{"compound": "Co2Ti2GeTe", "space_group": "No. 115", "system": "(100) surface plane, spin-unpolarized", "method": "DFT (r2SCAN)", "remark": "may be polar", "surface energy σ [J/m^2]": 1.89}
{"compound": "Ta2LuC3", "space_group": "No. 71", "system": "(130) surface plane", "method": "DFT (r2SCAN)", "surface energy σ [J/m^2]": 1.54}